DFT results

crystal; functional; remark; result
SiFCH3* → CH3* + SiF* step on ruthenium/silicon-terminated CsCl-type RuSi(110); rev-vdW-DF2; this method missed its lab check; activation barrier from the adsorbed reactant 1.17 eV
the reaction CH3CCHC* → CH2CCHC* + H* on Al-terminated θ-CuAl2(001); optB88-vdW//rev-vdW-DF2; "the same calculation in rev-vdW-DF2 missed its lab check; the surface itself rearranges"; activation barrier from the adsorbed reactant 1.02 eV
CH2NH2_ads → CHNH2_ads + H_ads on silicon-terminated Mo3Si(110); optB88-vdW//rev-vdW-DF2; the same calculation in rev-vdW-DF2 missed its lab check; activation barrier from the adsorbed reactant 0.96 eV
the reaction SiBr2I2* → SiBr2I* + I* on Si-terminated tetragonal MoSi2(112); r2SCAN+rVV10//rev-vdW-DF2; "the same calculation in rev-vdW-DF2 missed its lab check; an adsorbate has partly split"; activation barrier from the adsorbed reactant 0.59 eV
the reaction CH3CH(CH3)OH* → CH3CH(CH2)OH* + H* on Ir(111); optB88-vdW//rev-vdW-DF2; the same calculation in rev-vdW-DF2 missed its lab check; "activation barrier from the adsorbed reactant 0.78 eV; energy of the transition state relative to the gas-phase reactant -0.13 eV"
reaction H2* → 2 H* on Si-terminated TiSi(210) (axes b < c < a); r2SCAN+rVV10//rev-vdW-DF2; the same calculation in rev-vdW-DF2 missed its lab check; "activation barrier from the adsorbed reactant 0.65 eV; energy of the transition state relative to the gas-phase reactant 0.23 eV"
decomposition of surface-bound Al(CH3)2 to surface-bound Al(CH3) and CH3 on aluminum-terminated RuAl(100); rev-vdW-DF2; this method missed its lab check; activation barrier from the adsorbed reactant 0.60 eV
the reaction TiBr* → Ti* + Br* on Al-terminated Al3Ti(110); rev-vdW-DF2; "this method missed its lab check; the program warned about an electronic state; the saddle has no imaginary mode on a rigid slab"; activation barrier from the adsorbed reactant 1.21 eV